Simulation summary

crystal  symmetry  case  functional  remark  result
amorphous Al2O3 with 7.2 OH per 100 Å² of surface  -  reaction O-H* + MoO2Cl2 → O-MoO2Cl* + HCl at a full inhibitor layer of benzotriazole (bound by benzotriazole + OH* → C6H4N3* + H2O; 3.6 per nm²), 1.11 nm² slab cell, gas phase at 10 Pa  transition-state theory on optB88-vdW//r2SCAN+rVV10  not checked against measurements; one patch of a glass that a learned potential made; the slab has a lower form; with estimated vibrations  log10 of the net rate per site in s⁻¹, ignoring competing reactions (250 °C) -9.7; log10 of the net rate per site in s⁻¹, ignoring competing reactions (400 °C) -7.8; log10 of the net rate per site in s⁻¹, ignoring competing reactions (550 °C) -6.6
reaction SiI⁺(g) → Si(g) + I⁺(g)  -  -  ωB97M-V//ωB97X-D3(BJ)  not checked against measurements  dissociation energy at 0 K 6.23 eV
amorphous oxide with a metal composition of In:Ga:Zn = 1:3:2  -  O atom (bonded to 1 In and 2 Zn at 1.90 to 2.06 Å), quenched sample no. 7, free of defects  LAK on r2SCAN geometries  such values missed their lab check; a learned potential made the glass  quadrupole coupling C_Q of ¹⁷O 4.34 MHz
wurtzite ZnO  No. 186  Pd incorporated on the Zn sublattice, total spin moment of 3 μB in the +1 charge state and 2 μB in the 0 charge state  HSE06 hybrid DFT  -  transition level above valence band (+1/0) 1.16 eV; transition level below conduction band (+1/0) 1.38 eV